Simulation summary

At the hybrid DFT (HSE06) level, ordered BeGeP1.5As0.5 (C2) shows a calculated smallest direct gap of 1.820 eV and a harmonic average of the effective mass of holes over crystal directions of 0.246 mₑ.
At the hybrid DFT (HSE06) level, Ba2CaSb2 (P-3m1) (lattice fixed to that of Ba2SrSb2) shows a calculated smallest direct gap of 0.832 eV.
At the HSEsol level, TiSnPt2S8 (C2/m) (+1.6% uniaxial strain parallel to [001]) shows a calculated smallest direct gap of 1.375 eV.
According to DFT (r2SCAN), Ca4SbBr5 (C2/m) (under uniaxial strain of +3% in the [010] direction, other dimensions fixed) has a calculated smallest direct gap of 1.947 eV.